r2SCAN+rVV10 predicts that Ru(EtCp)2 adsorbed on TiN(111), with a full layer of NH in the places of the next N (coverage 0.68 per nm², intact) (remark: an idealized termination) has a shortest nonbonded distance from adsorbate H to surface Ti of 3.09 Å.